First-principles data

## GeSi2C3 in P3m1, trigonal
MACE-MPA-0 (machine-learned potential) results
shear modulus (VRH average): 139.2 GPa
Young's modulus E in the Hill approximation: 337.1 GPa
elastic stiffness coefficient c11: 415.8 GPa
elastic stiffness coefficient c12: 104.5 GPa
elastic stiffness coefficient c13: 62.92 GPa
elastic stiffness coefficient c33: 455.6 GPa

## InSb in Pmmn, orthorhombic
GGA-PBEsol results
remark: doubtful
D(E) averaged from about 0.2 eV below to about 0.2 eV above EF: 0.372 states/eV per atom
⟨vF⟩: 12.13 10⁵ m/s
energy relative to zinc blende: 59.25 meV atom⁻¹

## CdAgPO4 in Cmcm, orthorhombic
GGA-PBEsol results
cell parameter a: 5.567 angstrom
b: 9.044 angstrom
lattice constant c: 6.876 angstrom
crystallographic density Dx: 6.049 g/cc
average nearest-neighbor distance: 1.757 angstrom
smallest first-neighbour distance of phosphorus: 1.541 angstrom

## LiTaO3 in Cmcm, orthorhombic, -1% biaxial strain parallel to (100)
PET-OMAD-S (machine-learned potential) results
softest optical mode frequency at q = 0 (negative if unstable): 89.74 1/cm